{"formula": "surface reaction AlH(CH3)2_ad → Al(CH3)2_ad + H_ad on Al-terminated Al3Ti(110) in the presence of 8.6 coadsorbed Br per nm²", "case": "supercell area of 1.4 nm²", "xc": "optB88-vdW//rev-vdW-DF2", "remark": "the same calculation in rev-vdW-DF2 missed its lab check on clean surfaces' barriers; the layer has a lower arrangement that the search missed; the surface itself rearranges; counts from the reactant's rearranged layer; may include a further rebuilding of the surface; a lower path, on which other bonds change too, may exist; any barrier to entering the layer is left out", "apparent activation barrier, referenced to the gas-phase reactant [eV]": -0.61}
{"formula": "surface reaction Nb(CH3)3Cl2_ad → Nb(CH3)3Cl_ad + Cl_ad on Si-terminated NbSi2(10-12) in the presence of 5.2 coadsorbed I per nm²", "case": "supercell area of 1.53 nm²", "xc": "RPBE//rev-vdW-DF2", "remark": "the surface itself rearranges; the layer rearranges into a higher form than its reference, and a lower one may exist", "apparent activation barrier, referenced to the gas-phase reactant [eV]": 3.95}
{"formula": "reaction Ni(iPr-amd)2* → Ni(iPr-amd)* + iPr-amd* on Ni/Si-terminated NiSi(010) (axes b < a < c)", "case": "iPr-amd: N,N'-diisopropylacetamidinate", "xc": "rev-vdW-DF2", "remark": "this method missed its lab check", "apparent activation barrier, referenced to the gas-phase reactant [eV]": -3.37}
{"formula": "reaction Al(N(CH3)2)3* → Al(N(CH3)2)2* + N(CH3)2* on Al/Ni-terminated NiAl(110) precovered with 2.4 Me-amd per nm²", "case": "1.64 nm² cell, Me-amd: N,N'-dimethylacetamidinate", "xc": "rev-vdW-DF2", "remark": "this method missed its lab check on clean surfaces' barriers; the saddle has no imaginary mode on a rigid slab; any barrier to entering the layer is left out", "apparent activation barrier, referenced to the gas-phase reactant [eV]": -0.46}
{"formula": "the reaction AlH3(N(CH3)3)* → AlH3* + N(CH3)3* on Al-terminated RuAl(100) precovered with 1.9 PF3 per nm²", "case": "1.07 nm² cell", "xc": "rev-vdW-DF2", "remark": "this method missed its lab check on clean surfaces' barriers; only an estimate, as no saddle converged; a reactant or product has no intact minimum", "apparent activation barrier, referenced to the gas-phase reactant [eV]": -1.23, "transition-state destabilisation relative to the clean surface, both energies referenced to the gas (positive = less stable) [eV]": 0.12}
{"formula": "dissociation of adsorbed SiH2I2 into adsorbed SiH2I and I on CH2CHCH2-precovered Co/Si-terminated CoSi(100) (3.4 CH2CHCH2/nm²)", "case": "supercell area of 1.17 nm²", "xc": "rev-vdW-DF2", "remark": "this method missed its lab check on clean surfaces' barriers; the barrier may be too high, as the path starts above the reactants' lowest state; the layer rearranges into a higher form than its reference, and a lower one may exist", "apparent activation barrier, referenced to the gas-phase reactant [eV]": -0.83, "transition-state destabilisation relative to the clean surface, both energies referenced to the gas (positive = less stable) [eV]": 1.57}
{"formula": "H elimination from the amidinate complex Rh(Me-amd)(CO)2* to Rh(CH3NC(CH3)NCH2)(CO)2* + H* on the C2H5-covered (5.1 per nm²) (111) face of rhodium", "case": "1.57 nm² cell, Me-amd: N,N'-dimethylacetamidinate", "xc": "RPBE//rev-vdW-DF2", "remark": "any barrier to entering the layer is left out", "apparent activation barrier, referenced to the gas-phase reactant [eV]": 3.26}
{"formula": "surface reaction SiH3Cl_ad → SiH2Cl_ad + H_ad on Si-terminated TaSi2(10-12) in the presence of 7.9 coadsorbed Br per nm²", "case": "supercell area of 1.53 nm²", "xc": "optB88-vdW//rev-vdW-DF2", "remark": "the same calculation in rev-vdW-DF2 missed its lab check on clean surfaces' barriers; the layer has a lower arrangement that the search missed; the surface itself rearranges; may include a further rebuilding of the surface", "apparent activation barrier, referenced to the gas-phase reactant [eV]": 0.92}
{"formula": "reaction Ru(Me-amd)2(CO)2* → Ru(CH3NC(CH3)NCH2)(Me-amd)(CO)2* + H* on Ru(10-15) precovered with 11.8 H per nm²", "case": "1.69 nm² cell, Me-amd: N,N'-dimethylacetamidinate", "xc": "r2SCAN+rVV10//rev-vdW-DF2", "remark": "the same calculation in rev-vdW-DF2 missed its lab check on clean surfaces' barriers; any barrier to entering the layer is left out", "apparent activation barrier, referenced to the gas-phase reactant [eV]": -4.04}
{"formula": "reaction Ir(MeCp)(cod)* → Ir(cyclo[C(CH2)CHCHCHCH])(cod)* + H* on Ir(211) precovered with 5.5 H per nm²", "case": "1.82 nm² cell, cod: 1,5-cyclooctadiene", "xc": "optB88-vdW//rev-vdW-DF2", "remark": "the same calculation in rev-vdW-DF2 missed its lab check on clean surfaces' barriers; the barrier may be far too high, as the path may not begin at the reactant's lowest pose; any barrier to entering the layer is left out", "apparent activation barrier, referenced to the gas-phase reactant [eV]": -2.04}
{"formula": "elementary step MoO2Cl2* → MoO2Cl* + Cl* on Mo3Si(110) (Si termination) with CH3 pre-adsorbed at 7.4 per nm²", "case": "supercell area of 1.35 nm²", "xc": "rev-vdW-DF2", "remark": "this method missed its lab check on clean surfaces' barriers; the layer has a lower arrangement that the search missed; the saddle has no imaginary mode on a rigid slab; the surface itself rearranges; the layer rearranges into a higher form than its reference, and a lower one may exist", "apparent activation barrier, referenced to the gas-phase reactant [eV]": -0.48, "transition-state destabilisation relative to the clean surface, both energies referenced to the gas (positive = less stable) [eV]": 2.19}
{"formula": "reaction MoH2Cp2* → MoH2(cyclo[CCHCHCHCH])(Cp)* + H* on Mo(321) precovered with 6.6 CO per nm²", "case": "supercell area of 1.67 nm²", "xc": "RPBE//rev-vdW-DF2", "remark": "the barrier may be too low, as DFT didn't follow the whole path; DFT didn't follow the whole path", "apparent activation barrier, referenced to the gas-phase reactant [eV]": 0.15}
{"formula": "reaction Al(N(CH3)2)3* → Al(N(CH3)2)2* + N(CH3)2* on Al-terminated θ-CuAl2(001) precovered with 2.2 Me-amd per nm²", "case": "1.83 nm² cell, Me-amd: N,N'-dimethylacetamidinate", "xc": "RPBE//rev-vdW-DF2", "remark": "the layer has a lower arrangement that the search missed; the layer rearranges into a higher form than its reference, and a lower one may exist; any barrier to entering the layer is left out", "apparent activation barrier, referenced to the gas-phase reactant [eV]": 2.41}
{"formula": "decomposition of adsorbed Si3H8 to adsorbed SiH3SiHSiH3 and adsorbed H on silicon-terminated HfSi(210) (indexed with b < c < a)", "xc": "rev-vdW-DF2", "remark": "this method missed its lab check; the barrier may be too low, as DFT didn't follow the whole path", "apparent activation barrier, referenced to the gas-phase reactant [eV]": -1.84}
{"formula": "reaction CoCp(CO)2* → CoCp(CO)* + CO* on Si-terminated CoSi2(111) precovered with 8.1 Cl per nm²", "case": "supercell area of 1.49 nm²", "xc": "RPBE//rev-vdW-DF2", "remark": "the surface itself rearranges", "apparent activation barrier, referenced to the gas-phase reactant [eV]": 1.87}
{"formula": "reaction Al(CH3)2Cl* → Al(CH3)Cl* + CH3* on Al-terminated γ-TiAl(110) precovered with 7.3 Br per nm²", "case": "supercell area of 1.37 nm²", "xc": "optB88-vdW//rev-vdW-DF2", "remark": "the same calculation in rev-vdW-DF2 missed its lab check on clean surfaces' barriers; the layer has a lower arrangement that the search missed; the barrier may be too high, as the path starts above the reactants' lowest state; the surface itself rearranges; may include a further rebuilding of the surface; any barrier to entering the layer is left out", "apparent activation barrier, referenced to the gas-phase reactant [eV]": -0.35}
{"formula": "decomposition of CoCl2* to CoCl* + Cl* on the Al/Co termination of CoAl(110) in the presence of preadsorbed aluminum (14.3 atoms/nm²)", "case": "supercell area of 0.91 nm²", "xc": "RPBE//rev-vdW-DF2", "apparent activation barrier, referenced to the gas-phase reactant [eV]": -3.39}
{"formula": "splitting of adsorbed O2 into 2 adsorbed oxygen atoms on the silicon-terminated (112) face of tetragonal WSi2 already carrying 12.9 oxygen atoms per square nanometer", "case": "supercell area of 1.24 nm²", "xc": "optB88-vdW//rev-vdW-DF2", "remark": "the same calculation in rev-vdW-DF2 missed its lab check on clean surfaces' barriers; the surface itself rearranges; the layer rearranges into a higher form than its reference, and a lower one may exist; may include a further rebuilding of the surface; any barrier to entering the layer is left out", "apparent activation barrier, referenced to the gas-phase reactant [eV]": -2.40}
{"formula": "Si2H6* → SiH3SiH2* + H* on Ru/Si-terminated RuSi(110) (CsCl-type) with 7.2 Cl per nm² already adsorbed", "case": "supercell area of 0.97 nm²", "xc": "r2SCAN+rVV10//rev-vdW-DF2", "remark": "the same calculation in rev-vdW-DF2 missed its lab check on clean surfaces' barriers; the surface itself rearranges; the layer rearranges into a higher form than its reference, and a lower one may exist; any barrier to entering the layer is left out", "apparent activation barrier, referenced to the gas-phase reactant [eV]": -1.01}
{"formula": "reaction Ni(CH2CHCH2)(Cp)* → Ni(cyclo[CCHCHCHCH])(CH2CHCH2)* + H* on Ni-terminated δ-Ni2Si(100) (axes b < a < c) precovered with 22.9 Ni per nm²", "case": "supercell area of 1.05 nm²", "xc": "optB88-vdW//rev-vdW-DF2", "remark": "the same calculation in rev-vdW-DF2 missed its lab check on clean surfaces' barriers; the program warned about an electronic state", "apparent activation barrier, referenced to the gas-phase reactant [eV]": -3.06, "transition-state destabilisation relative to the clean surface, both energies referenced to the gas (positive = less stable) [eV]": -1.46}
{"formula": "the reaction SiH3CH3* → SiH2CH3* + H* on Si-terminated C54-TiSi2(111) precovered with 1.7 C6H6 per nm²", "case": "1.82 nm² cell", "xc": "optB88-vdW//rev-vdW-DF2", "remark": "the same calculation in rev-vdW-DF2 missed its lab check on clean surfaces' barriers; any barrier to entering the layer is left out", "apparent activation barrier, referenced to the gas-phase reactant [eV]": -0.42}
{"formula": "reaction SiH3N(CH3)2* → N(CH3)2* + SiH3* on Si-terminated IrSi(011) (axes b < a < c) precovered with 19.1 Ir per nm²", "case": "supercell area of 1.57 nm²", "xc": "RPBE//rev-vdW-DF2", "remark": "only an estimate, as no saddle converged; a reactant or product has no intact minimum; further bonds break past the saddle", "apparent activation barrier, referenced to the gas-phase reactant [eV]": -0.25}